Computed values

Se substituting for S (Se_S) in Pd3S4 [Fd-3m] (1 in 32) was studied in GGA-PBEsol, where its substitution energy equals 0.14 eV.
Within r²SCAN, Bi substituting for Ag (Bi_Ag) in disilver trioxide [Fdd2] (1 in 12) is found to have a substitution energy of -2.48 eV.
Within GGA-PBEsol, Zn substituting for Al (Zn_Al) in YAlGe [I4/mmm] (1 in 10) is found to have a substitution energy of -0.02 eV.
Within DFT-LDA, Ga substituting for Mo in A15 Mo3Si [Pm-3n] (1 in 24) (remark: doubtful: it includes the strain energy of another functional's geometry) is found to have a substitution energy of 1.58 eV.
Ge substituting for S (Ge_S) in gallium(II) sulfide [R-3m] (1 in 14) was studied in rVV10, where its substitution energy equals 2.77 eV.
Within GGA-PBEsol, Sr substituting for K (Sr_K) in K2B2ZrO6 [R-3m] (1 in 8) (remark: doubtful) is found to have a substitution energy of 0.06 eV.
Sr substituting for Lu (Sr_Lu) in Lu3TlC [Pm-3m] (1 in 24) was studied in HSE, where its substitution energy equals 2.00 eV.
Within r²SCAN, Ru substituting for Os (Ru_Os) in CsRb2OsO4 [I-4m2] (1 in 4) (remark: doubtful: the cell's symmetry or starting geometry may have kept it from a lower structure) is found to have a substitution energy of 0.88 eV.